DFT results

We ran r2SCAN molecular dynamics on one impact of a neutral 14.3 eV Xe atom on pristine platinum (111) surface (incident axis tilted 45° from the surface normal, two top-layer Pt atoms 1.31 and 1.61 Å off axis, slab T = 0 K) (remark: not checked against measurements; one trajectory, not a mean) and found that its KE of reflected Xe is 7.86 eV, its reflected Xe energy as a percentage of its incident energy is 54.9 %, its outgoing angle of the reflected xenon atom with respect to the surface normal is 55 ° and its total scattering angle of reflected Xe with respect to the incident beam direction is 81 °.
We ran ωB97M-V/SMD//B3LYP-D4 on the first intermediate in the aqueous cleavage of the B-O bond of B(OH)2-OSi(OH)3 (a cluster model of borosilicate glass) by HF2⁻ (3 further explicit waters, etchant at 1 mol/L, associative path; at this point: adduct) and found that its bond order (Wiberg) of the B–O linkage to the departing fragment is 0.78, its intrinsic atomic orbital partial charge on the central boron atom is 0.95 e, its q_IAO(leaving O) is -0.90 e and its B–F Wiberg index for the newly created bond is 0.71.
We ran r2SCAN meta-GGA on N_Si in beta-trisilicon tetranitride (charge -3, C1 symmetry, local vibrational mode: the only one found about its light atoms, in a phonon gap) (remark: its lab check passed, but had no case like this; further local modes may be missing; may lie within the host's longitudinal optical band) and found that its harmonic vibrational wavenumber is 776 1/cm and its harmonic wavenumber after ¹⁴N → ¹⁵N isotopic substitution at the defect N atom is 770 1/cm.
When Cu_i in α-aluminium oxide [#167] is calculated with HSE06 hybrid DFT, the distance between Cu and its nearest neighbor O in the +3 charge state is 1.91 Å, the distance between Cu and its nearest neighbor O in the +2 charge state is 1.91 Å, the distance between Cu and its nearest neighbor O in the +1 charge state is 2.02 Å and the distance between Cu and its nearest neighbor O in the -1 charge state is 2.01 Å.